Simulation summary

formula, symmetry, case, method, remark, result
wurtzite Al0.75Sc0.25N with O on 6.25% of the anion sites and compensating vacancies on 2.08% of the cation sites, -, "(0001) film at +1% biaxial strain, one quasi-random Al35Sc12N45O3 cell, uniform polarization reversal through the layered hexagonal structure", DFT-r2SCAN, -, spontaneous polarization P_s (half the switched charge along c) 107.4 μC cm⁻²
adatom-reconstructed clean Ge(111)-2×2, -, "reaction Si(SiH3)4(g) → Si(SiH3)3* + SiH3* (dissociative adsorption; Si(SiH3)3 goes to the Ge adatom and SiH3 to the Ge rest atom) at an adatom and the nearest rest atom (bare Ge and bare Ge), 1.66 nm² cell", r2SCAN+rVV10, -, "ZPE correction to the activation barrier, relative to the adsorbed state -0.01 eV; ZPE(TS) − ZPE(separated reactants) -0.01 eV; ΔZPE_ads before reaction 0.00 eV; ZPE contribution to the overall reaction energy, from the separated reactants to the product 0.02 eV"
dissociation of adsorbed MoI4 into MoI3* and I* on Si-terminated MoSi2(112) (tetragonal phase) bearing 4.0 N(CH3)2 per nm², -, 1.24 nm² cell, optB88-vdW//rev-vdW-DF2, "the same calculation in rev-vdW-DF2 missed its lab check on clean surfaces' barriers; it may split as it lands; the saddle has no imaginary mode on a rigid slab; the layer rearranges into a higher form than its reference, and a lower one may exist", "E_TS − E_IS, with the adsorbed reactant as initial state 0.97 eV"
gaseous GaMe(OMe)2, -, name: dimethoxo(methyl)gallium, G0W0@ωB97X-D3(BJ)//ωB97X-D3(BJ), not checked against measurements, "binding energy of occupied level 2, counted from the highest, with levels of like energy grouped 10.4 eV; binding energy of occupied level 3, counted from the highest, with levels of like energy grouped 10.7 eV; binding energy of occupied level 4, counted from the highest, with levels of like energy grouped 12.4 eV; binding energy of occupied level 5, counted from the highest, with levels of like energy grouped 14.3 eV; binding energy of occupied level 6, counted from the highest, with levels of like energy grouped 14.4 eV; binding energy of occupied level 7, counted from the highest, with levels of like energy grouped 14.5 eV"
"H3PO4-induced Sb-O bond rupture in aqueous solution for Sb(OH)2-OSb(OH)2, a cluster mimic of the native oxide of III-V compounds of Sb", -, "3 further explicit waters, etchant at 1 mol/L, an alternative to the lowest path found, associative path", ωB97M-V/C-PCM//B3LYP-D4, "this method missed its lab check; rough, as a constrained structure stands in for a saddle", Gibbs energy of activation at 25 °C taken as the largest increase from the reactants or any preceding minimum 69.0 kJ mol⁻¹
Al(CH3CH(CH2)CH3)Cl2 on the Al-terminated Ni2Al3(10-11) surface, -, -, r2SCAN+rVV10//rev-vdW-DF2, the same calculation in rev-vdW-DF2 missed its lab check, "binding energy to the surface (negative if bound) -2.60 eV; E_f (vs. Al(s), CH4(g), HCl(g), H2(g)) -1.96 eV"
gaseous YI, -, name: yttrium monoiodide, binary-encounter-Bethe (BEB) theory on G0W0 levels//ωB97X-D3(BJ), not checked against measurements, total cross section for ionization by electron impact at 50 eV 12.6 Å²; total cross section for ionization by electron impact at 70 eV 11.9 Å²; total cross section for ionization by electron impact at 100 eV 10.7 Å²; total cross section for ionization by electron impact at 200 eV 7.59 Å²; total cross section for ionization by electron impact at 500 eV 4.12 Å²; total cross section for ionization by electron impact at 1000 eV 2.42 Å²
aqueous reaction CH3C(O)OOH + H16Ge10O2 (SMILES [OH][Ge]1([OH])[GeH]2[GeH2][GeH]3[GeH2][GeH]([GeH2]2)[GeH2][GeH]1[GeH2]3) → CH3COOH + H16Ge10O3 (SMILES [OH][Ge]1([OH])[O][GeH]2[GeH2][GeH]3[GeH2][GeH]([GeH2]2)[GeH2][GeH]1[GeH2]3), -, "undissociated molecules at 1 mol/L in pure water, no explicit solvent", ωB97M-V/C-PCM//B3LYP-D4, checked against only a few measurements, Δ_rG(25 °C) -352.0 kJ mol⁻¹
cubic diamond (C), -, "S on a lattice site, charge +1, spin 1/2, about C3v symmetry, nucleus: C with 4 C at 1.53 to 1.56 Å, 2.45 Å from the atom with the most spin, mean of 3 alike", DD-PBE0 on HSE06 geometries, -, isotropic ¹³C hyperfine coupling constant 39.6 MHz; axial component b of the carbon-13 hyperfine tensor (A∥ = a + 2b) 1.13 MHz; atomic spin population (Voronoi partitioning) 0.027 electrons
AlN, -, "Y-Hf pair (Y_{Al}–Hf_{Al}), charge -1, spin 1, about Cs symmetry, nucleus: Al with 4 N at 1.80 to 1.92 Å, 3.27 Å from the atom with the most spin, mean of 2 alike", DFT-HSE06, the isotropic part lacks core polarization, principal ²⁷Al hyperfine coupling of smallest magnitude 15.7 MHz; aluminum-27 A-tensor principal value ranked second by magnitude 16.7 MHz; largest-magnitude principal component of A(²⁷Al) 18.8 MHz
monoclinic HfO2, "P21/c, #14", "Sc-S pair (Sc_{Hf}–S_{O}), charge +3, at a 3-fold site of O, C1 symmetry, atom: the defect's S, with 2 O, 1 Sc and 4 Hf as neighbours", DFT-r2SCAN, -, largest eigenvalue of the on-site force-constant matrix (all other atoms held fixed) 27.8 eV/Å²; second-largest eigenvalue of the single-atom Hessian (all other atoms frozen) 24.4 eV/Å²; on-site force constant along the softest direction (all other atoms fixed) 16.0 eV/Å²
alpha-quartz SiO2, "P3221, #154", "O-Zr pair (O_{i}–Zr_{Si}), charge +1, spin 1/2, about C1 symmetry, nucleus: O with 1 O at 1.31 Å and 1 Si at 1.71 Å, 1.31 Å from the atom with the most spin", r2SCAN on HSE06 geometries, -, ¹⁷O quadrupolar coupling constant C_Q -13.0 MHz; atomic spin population (Voronoi partitioning) 0.328 electrons
amorphous Ga-Zn-O with Ga:Zn = 1:2, -, "O atom (bonded to 2 Ga and 2 Zn at 1.88 to 2.08 Å), defect-free, quenched sample 6", r2SCAN with semicore states, such values missed their lab check; a learned potential made the glass, ¹⁷O NMR quadrupolar coupling parameter C_Q -2.23 MHz
aqueous [WOF2(OH)(H2O)2] + e⁻ = [WF2(OH)3(H2O)]⁻, -, -, PBE0-D3(BJ)/SMD//B3LYP-D4 with 12 explicit outer waters, the method's mean absolute error on like measurements is 0.19 V, standard half-cell reduction potential versus SHE -1.13 V
a-InGaZnO (In:Ga:Zn = 2:1:3), -, "In atom (bonded to 6 O; 2.41 Å from the defect) at an O vacancy (charge +2; the missing O was bonded to 3 In and 1 Zn; nearest metals In at 2.1 Å, In at 2.4 Å, In at 2.7 Å, Zn at 2.8 Å and Zn at 3.4 Å)", LAK on r2SCAN geometries, "such values missed their lab check, which had only other elements; a learned potential made the glass; includes a lasting rearrangement of the glass", ¹¹⁵In quadrupolar coupling constant C_Q -165 MHz
amorphous In-Ga oxide (In:Ga = 1:2), -, "In atom (bonded to 5 O; to 6 O without the defect; 3.64 Å from the defect) at an O vacancy (charge 0; the missing O was bonded to 1 In and 2 Ga; nearest metals Ga at 1.7 Å, In at 1.8 Å, Ga at 2.4 Å, Ga at 3.4 Å and Ga at 3.4 Å)", HSE06 on r2SCAN geometries, "such values missed their lab check, which had only other elements; a learned potential made the glass; it may ionize in a larger cell", ¹¹⁵In quadrupolar coupling constant C_Q 244 MHz
the gas-phase reaction LaCp2F → LaCp2 + F, -, -, a collision-limit estimate on PBE0-D3(BJ), not checked against measurements, "upper-bound log10 k(p→∞) at 200 °C, with k in s⁻¹ -53.1; upper-bound log10 k(p→∞) at 300 °C, with k in s⁻¹ -40.9; upper-bound log10 k(p→∞) at 400 °C, with k in s⁻¹ -32.3"
4H-SiC, "P63mc, #186", "vacancy-Sc pair (V_{Si}–Sc_{Si}), on the hexagonal site of Si and the quasi-cubic site of Si, net spin 3 μB at charge -2 and 2 μB at charge -3", DFT-HSE06, the same atoms are lower as another defect; the spin is unsure; the pair isn't bound at some charges; such energies were too low in their lab check, vertical emission energy for radiative capture of an electron by the defect in charge state -2 0.13 eV; optical ionization energy (vertical) for electron detrapping from charge -3 0.90 eV; vertical emission energy for recombination of a valence band hole with the defect in charge state -3 2.24 eV; Franck-Condon photoionization energy for hole release from charge -2 3.01 eV
gaseous SnClBr3, -, name: tribromochlorotin, G0W0@ωB97X-D3(BJ)//ωB97X-D3(BJ), not checked against measurements, "binding energy of occupied level 8, counted from the highest, with levels of like energy grouped 25.6 eV"
(111)-oriented bixbyite Sc2O3 with a clean surface, -, "ligand transfer O* + SF4 → O-SF3* + F*, which hands F to a top Sc atom (originally bonded to 5 O), 1.67 nm² cell", r2SCAN+rVV10, -, ZPE correction to the activation energy from the adsorbed state -0.01 eV; ΔZPE of the transition state relative to the separated reactants 0.00 eV; zero-point energy correction to the pre-reaction adsorption energy 0.01 eV
amorphous Ga-Zn-O with Ga:Zn = 1:1, -, "Ga atom (bonded to 5 O at 1.85 to 2.18 Å), defect-free, quenched sample 5", LAK on r2SCAN geometries, such values missed their lab check; a learned potential made the glass, ⁷¹Ga NMR quadrupolar coupling parameter C_Q -17.5 MHz
"monoclinic ZrO2:Al (P21/c), 12.5% cation-site substitution, compensating V_O on 3.12% of the O sites, dopants clustered on neighbouring sites", -, "stress-free, Zr28Al4O62 cell", DFT-PBEsol, not checked against measurements, energy relative to the polar orthorhombic Pca2_1 phase -39.4 meV per formula unit
Si40O40N18C10H14 model of amorphous SiOCN with 11 at.% hydrogen, -, "reaction Si-C + CH3OH → Si-OCH3 + H-C of one molecule with one Si-C bond, at one 1.98 Å bond picked for a low transition state and for a low product, with the attacked Si bonded to 2 O, 1 N and 1 C, and the leaving C to 2 H and 2 Si at angles of 97°, 109° and 140° to the bond", r2SCAN+rVV10, "barely checked against measurements; the glass is a bond-switching model; probably about 0.2 eV too low, to judge by coupled cluster on molecules", saddle-point energy (isolated molecule + pristine glass taken as zero) 0.37 eV; transition-state energy above the molecule's lowest state beside the bond 0.11 eV
interstitial F in amorphous In-Ga-Zn oxide (In:Ga:Zn = 3:2:1), -, "at a site where it rests at charge -1 as a fluoride ion, with F bonded to In at 2.16 Å, In at 2.26 Å, Fermi level at the conduction band minimum, against ½F2", DFT-HSE06, a learned potential made the glass; not checked against measurements; one site in one model, defect formation energy E^f[X^q] for q = -1 -3.17 eV
Ti–N bond cleavage in Ti(OH)3-NHTi(OH)3 (a cluster model of an oxidized titanium nitride surface) by H3PO4 in aqueous solution, -, "3 further explicit waters, etchant at 1 mol/L, a path on which the metal first binds the new group", LC-ωPBE-D3(BJ)/SMD//B3LYP-D4, "this method missed its lab check; no saddle was found, so a constrained structure stands in for it; includes the metal's uptake of water; the metal may hold too few waters; forms with a further bridge, which can be much lower, were left out", free energy of the second transition state (Ti–N bond breaking and hydrogen transfer) with respect to the isolated reactants at 25 °C -33.7 kJ mol⁻¹
bulk BP (F-43m) in which 1.56% of the phosphorus sites are occupied by selenium (impurity density 6.7×10²⁰ cm⁻³), -, "periodic array of neutral dopants, at the undoped r2SCAN lattice", DFT-r2SCAN, not checked against measurements, mean lattice strain Δa/a on cell relaxation 0.089 %; (Δa/a)/N_dopant 1.34 Å3; computed change in E_g due only to the lattice strain from the dopants 0.004 eV
an extra N atom in amorphous Ta4N, -, "in one cell, at the most stable site, with nearby atoms Ta 2.08, Ta 2.09, Ta 2.11, Ta 2.14, Ta 2.15 Å away, without zero-point energy", PBEsol on rescaled r2SCAN geometries, not checked against measurements; a learned potential made the glass, "solution energy E_sol at the lowest-energy site (per atom, referenced to N2 gas) -3.01 eV"
MgO, -, "Sc-B pair (Sc_{Mg}–B_{Mg}), charge 0, C1 symmetry", DFT-r2SCAN, -, "interatomic distance d_B–O from the defect B, averaged over 2 adjacent O atoms 1.487 Å; total spin magnetic moment 0 μ_B"
an antiparallel bilayer of CdCl2 on HfSe2 midway between AbC AcB and AbC BaC stacking, -, "sites lettered from the bottom, anions in capitals, strained to a common lattice", HSE06-D3(BJ) on r2SCAN+rVV10 geometries, not checked against measurements, electrostatic potential jump from the vacuum below to the vacuum above 45.3 mV
"tetragonal SrTiO3(001) with a SrO top layer, originally bare, after O-to-Br substitution of 2.5 O per nm² at 2 Br per replaced O", -, 1.21 nm² cell, r2SCAN+rVV10, "a rebuilt layer, which a real surface needn't reach", "vacuum-level shift ΔE_vac from the unmodified surface, with the slab-interior potential as reference 3.28 eV"
amorphous In-Ga-O with In:Ga = 3:1, -, "O atom (bonded to 2 In and 1 Ga; 2.53 Å from the defect) at interstitial H (charge -1; as a hydroxyl; nearest metals Ga at 2.4 Å, In at 2.4 Å, In at 2.5 Å, In at 2.7 Å and In at 3.5 Å)", HSE06 on r2SCAN geometries, "such values missed their lab check; a learned potential made the glass; metals trap two of the electrons, and in HSE06 such forms are almost never as stable as charge +1; includes a lasting rearrangement of the glass; the sign means little, as η is near 1", ¹⁷O NMR quadrupolar coupling parameter C_Q -4.37 MHz
intermediate minimum on the potential energy surface for the gas-phase ligand exchange MoBr4 + AlI3 → MoBr3I + AlBrI2, -, "triplet, with both the old and the new bonds", PBE0-D3(BJ)//ωB97X-D3(BJ), not checked against measurements, ΔH_298 with respect to the isolated reactants -81.3 kJ mol⁻¹